Calculated properties

platinum germanide (Pt$_{2}$Ge$_{3}$) (Pnma)
functional: r²SCAN+rVV10, from the Fermi surface
directionally averaged Drude plasma energy: 3.89 eV

Ti$_{2}$CdC MAX phase
functional: r²SCAN, from the Fermi surface
directionally averaged Drude plasma energy: 4.16 eV

zirconium zinc nitride (Zr$_{3}$Zn$_{3}$N) (Fd-3m)
functional: r²SCAN, from the Fermi surface
directionally averaged Drude plasma energy: 1.92 eV

Nb$_{4}$SiC$_{3}$ MAX phase
functional: r²SCAN, from the Fermi surface
directionally averaged Drude plasma energy: 4.25 eV

Cr3Si-type Mo$_{3}$Os
functional: r²SCAN, from the Fermi surface
directionally averaged Drude plasma energy: 5.09 eV

hafnium titanium carbide (HfTi$_{2}$C) (Cmmm)
functional: r²SCAN, from the Fermi surface
directionally averaged Drude plasma energy: 3.81 eV

Nb$_{2}$CAs MAX phase
functional: r²SCAN+rVV10, from the Fermi surface
directionally averaged Drude plasma energy: 5.19 eV

YRuCu intermetallic (Pnma)
functional: r²SCAN, from the Fermi surface
directionally averaged Drude plasma energy: 1.63 eV

MoZn$_{3}$ intermetallic (Pm-3m)
functional: r²SCAN, from the Fermi surface
directionally averaged Drude plasma energy: 4.02 eV

Na$_{2}$Ba$_{3}$ intermetallic (I4/mmm)
functional: r²SCAN+rVV10, from the Fermi surface
directionally averaged Drude plasma energy: 1.90 eV

strontium rhenium nitride (Sr$_{3}$ReN$_{4}$) (Fmm2)
functional: r²SCAN, from the Fermi surface
directionally averaged Drude plasma energy: 2.57 eV

zirconium iridium silicide (Zr$_{2}$Ir$_{3}$Si$_{5}$) (Ibam)
functional: r²SCAN, from the Fermi surface
directionally averaged Drude plasma energy: 2.51 eV

lithium zinc silicide (Li$_{2}$ZnSi) (P6$_{3}$/mmc)
functional: r²SCAN, from the Fermi surface
directionally averaged Drude plasma energy: 2.95 eV

Zr5Sn4 (P63/mcm)
functional: r²SCAN+rVV10, from the Fermi surface
directionally averaged Drude plasma energy: 2.81 eV

titanium phosphide (Ti$_{5}$P$_{3}$) (Pnma)
functional: r²SCAN, from the Fermi surface
directionally averaged Drude plasma energy: 1.86 eV

Au$_{2}$Cd$_{3}$ intermetallic (I4/mmm)
functional: r²SCAN, from the Fermi surface
directionally averaged Drude plasma energy: 8.20 eV